First-principles data

Q: What does r2SCAN give for Ag3Bi3NpS8 (R-3m, no. 166)?
A: The mean atoms-in-molecules (AIM) charge on Ag is 0.50 e, the mean atoms-in-molecules (AIM) charge on Bi is 1.35 e, the mean atoms-in-molecules (AIM) charge on Np is 2.02 e and the mean atoms-in-molecules (AIM) charge on S is -0.95 e.

Q: What does r²SCAN+rVV10 give for K2Cd3Te4 (Pnma)?
A: The mean atoms-in-molecules (AIM) charge on K is 0.81 e, the mean atoms-in-molecules (AIM) charge on Cd is 0.58 e and the mean atoms-in-molecules (AIM) charge on Te is -0.84 e.